Crystal	Symmetry	Case	Functional	Result
AuCu2Sn	Amm2	-	PW91	average DOS within approximately ±0.2 eV of the Fermi level 0.290 states/eV per atom
Cd2SeTe	R-3m	+1.2% uniaxial strain along [0001]	PBEsol	average DOS within approximately ±0.2 eV of the Fermi level 0.318 states/eV per atom; mean Fermi speed 4.962 10⁵ m/s; strain energy 0.595 meV per atom; stress along the uniaxial loading direction (positive for tension) 0.692 GPa